Simulation summary

Q: What does r²SCAN give for an O atom (bonded to 3 Ga and 1 Zn; 3.06 Å from the defect) at an O vacancy (charge +2; the missing O was bonded to 2 Ga and 1 Zn; nearest metals Ga at 2.5 Å, Zn at 2.7 Å, Ga at 2.7 Å, Ga at 2.9 Å and Ga at 3.1 Å) in In-Ga-Zn oxide (amorphous, 1:2:1 metal atomic ratio) (remark: such values missed their lab check; a learned potential made the glass)?
A: The oxygen-17 quadrupolar coupling C_Q is 3.11 MHz and the quadrupolar asymmetry is 0.12.

Q: What does r²SCAN give for an O atom (bonded to 1 In and 3 Zn; 2.60 Å from the defect) at interstitial H (charge -1; as a hydroxyl; nearest metals Zn at 2.5 Å, Zn at 2.7 Å, In at 2.8 Å, Zn at 2.8 Å and In at 3.1 Å) in a-In-Zn-O (cation ratio In:Zn = 1:2) (remark: such values missed their lab check; a learned potential made the glass; it may ionize in a larger cell; metals trap two of the electrons, and in HSE06 such forms are almost never as stable as charge +1; includes a lasting rearrangement of the glass)?
A: The oxygen-17 quadrupolar coupling C_Q is 4.35 MHz and the quadrupolar asymmetry is 0.20.

Q: What does r2SCAN with semicore states give for an O atom (bonded to 3 In at 2.06 to 2.12 Å) in In-Ga-Zn oxide (amorphous, 5:1:6 metal atomic ratio) (defect-free quenched configuration #7) (remark: such values missed their lab check; a learned potential made the glass)?
A: The oxygen-17 quadrupolar coupling C_Q is 5.04 MHz.

Q: What does HSE06 on r2SCAN geometries give for an O atom (bonded to 3 Ga; 2.29 Å from the defect) at an O vacancy (charge 0; the missing O was bonded to 3 Ga; nearest metals Ga at 1.4 Å, Ga at 1.7 Å, Ga at 2.8 Å, Ga at 3.1 Å and Ga at 3.3 Å) in a-In-Ga-O (cation ratio In:Ga = 1:5) (remark: such values missed their lab check; a learned potential made the glass; includes a lasting rearrangement of the glass)?
A: The oxygen-17 quadrupolar coupling C_Q is 4.71 MHz.